Formula	Symmetry	Method	Nb 4d PDOS per atom integrated over occupied states	Mean energy of the filled niobium 4d states measured from the valence band edge [eV]	P 3p PDOS per atom integrated over occupied states	Mean energy of the filled phosphorus 3p states measured from the valence band edge [eV]	O 2p PDOS per atom integrated over occupied states	Mean energy of the filled oxygen 2p states measured from the valence band edge [eV]
monoclinic NbO(PO4)	P2_1/c	r2SCAN	2.5	-3.98	1.0	-5.16	4.9	-2.70